Calculated properties

According to r²SCAN+rVV10, ZrSnF6 [Cmme] has a NN Zr–F separation of 2.05 Å and a NN Sn–F separation of 2.26 Å.
At the r²SCAN+rVV10 level, triclinic C18H16BrN [P-1] shows an E_above_hull of 207 meV per atom, a cohesive energy of the solid of 5.07 eV/atom and a ρ of 1.62 g cm⁻³.
At the r²SCAN + SOC level, Sr2(CN2)ICl [Cm] shows a r2SCAN band gap with spin-orbit coupling of 4.57 eV.
At the r²SCAN level, tetragonal LaCuAgSi2 [I-4m2] shows a per-atom electron population of the occupied Ag(4d) states of 9.7, a barycentre of the filled part of the Ag 4d band referenced to the Fermi energy of -5.80 eV, a per-atom electron population of the occupied Si(3p) states of 3.1 and a barycentre of the filled part of the Si 3p band referenced to the Fermi energy of -3.19 eV.
At the r²SCAN level, monoclinic Ni5Al [C2/m] shows a magnetization of 0.39 T and a spin polarization ratio at the Fermi level of -59 %.
According to r²SCAN+rVV10, triclinic MgAs2I8 [P-1] has an electric field gradient V_zz at Mg of -0.71 ×10²¹ V/m², an asymmetry parameter η of the Mg EFG tensor of 0.85, a Mg quadrupolar coupling constant C_Q (absolute value) of 3.44 MHz, a highest nuclear quadrupole resonance frequency of magnesium of 0.932 MHz, an electric field gradient V_zz at As of -9.03 ×10²¹ V/m² and an asymmetry parameter η of the As EFG tensor of 0.54.
At the r²SCAN+rVV10 level, orthorhombic Ba6BiSe4 [Cmcm] shows a net magnetization of 0.09 Bohr magnetons per atom.
At the r²SCAN level, orthorhombic Dy3Pd2Ga9 [Immm] shows an average Bader volume of Dy of 16.9 Å^3, an average Bader volume of Pd of 19.6 Å^3 and an average Bader volume of Ga of 17.7 Å^3.
According to r²SCAN+rVV10, tetragonal Ba2RhAgN [P4/mmm] has a G-modulus of 29.9 GPa, an E-modulus of 77.5 GPa, a Poisson's ratio of 0.30, a ρ of 6.68 g cm⁻³, a K of 58.5 GPa and an A^U of 2.5.
At the r²SCAN level, alpha-aluminum orthoarsenate shows a bulk modulus divided by modulus of rigidity of 1.28, a longitudinal acoustic velocity of 4.60 km s⁻¹, a v_t of 2.85 km s⁻¹, a v_m of 3.14 km s⁻¹, a characteristic Debye temperature Θ of 390 K and a κ_L,min of 1.0 W/m·K.
According to r²SCAN+rVV10 shifted to the HSE06 gap, trigonal KHgSbBr6 [P312] has a n(E ⊥ c) at 589 nm of 2.21 and a refractive index along the c axis at 589 nm of 2.18.
According to r²SCAN, pre-perovskite lead(II) titanate has a C16 of -2.7 GPa.
According to r²SCAN, orthorhombic DyNiGe2 [Immm] has an average Bader volume of Dy of 16.2 Å^3, an average Bader volume of Ni of 14.4 Å^3 and an average Bader volume of Ge of 19.4 Å^3.
According to r²SCAN, hexagonal YZr5Al3 [P63/mcm] has an average imaginary part of the interband relative permittivity (800–2500 nm) of 24.
At the HSE level, orthorhombic Sr2FeInO5 [Cmc21] shows a calculated band gap E_g of 4.17 eV.
At the r²SCAN level, triclinic LaBi7Ti6O24 [P1] shows a VB1–VB2 splitting of 0.10 eV.
At the r²SCAN level, tetragonal DyBi2O4Br [P4/mmm] shows an O quadrupolar coupling constant C_Q (absolute value) of 4.04 MHz, a highest nuclear quadrupole resonance frequency of oxygen of 1.09 MHz, an electric field gradient V_zz at Br of 4.14 ×10²¹ V/m², an asymmetry parameter η of the Br EFG tensor of 0.00, a Br quadrupolar coupling constant C_Q (absolute value) of 30.9 MHz and a highest nuclear quadrupole resonance frequency of bromine of 15.5 MHz.
According to r²SCAN+U+rVV10, monoclinic ZnMoF6 [C2/m] has a volume per atom of 12.7 Å^3/atom.
According to r²SCAN+U+rVV10, Fe2ICl6 [C2/c] has a formation energy per atom of -0.82 eV/atom.
According to r²SCAN, orthorhombic W2RhIr2B5 [Imm2] has an average Bader volume of W of 12.1 Å^3, an average Bader volume of Rh of 15.0 Å^3, an average Bader volume of Ir of 16.3 Å^3 and an average Bader volume of B of 6.8 Å^3.
At the r²SCAN+rVV10 shifted to the HSE06 gap level, monoclinic C7H6N4S3 [P21] shows a long-wavelength refractive index of 2.19, an optical permittivity ε_opt of 4.79, a refractive index at 589 nm of 2.28, a double refraction at long wavelengths of 0.730, a refractive-index anisotropy at 589 nm of 1.358 and an absorption threshold for vertical transitions at α = 1 μm⁻¹ of 1.80 eV.
According to r²SCAN, monoclinic La6Ni3Cu [P21/m] has a density of states at the Fermi level of 0.92 per eV per atom.
At the r²SCAN level, monoclinic NaFeVSe3 [P21/m] shows a ⟨q_Bader⟩(Na) of 0.87 e, a ⟨q_Bader⟩(Fe) of 0.72 e, a ⟨q_Bader⟩(V) of 1.39 e and a ⟨q_Bader⟩(Se) of -0.99 e.
According to r²SCAN+rVV10, In2UTe3 [C2/m] has an In 5s projected DOS at the Fermi level (states/eV per In atom) of 0.31, an In 5p projected DOS at the Fermi level (states/eV per In atom) of 0.061, a U 6d projected DOS at the Fermi level (states/eV per U atom) of 0.34, a U 5f projected DOS at the Fermi level (states/eV per U atom) of 0.79, a Te 5s projected DOS at the Fermi level (states/eV per Te atom) of 0.010 and a Te 5p projected DOS at the Fermi level (states/eV per Te atom) of 0.21.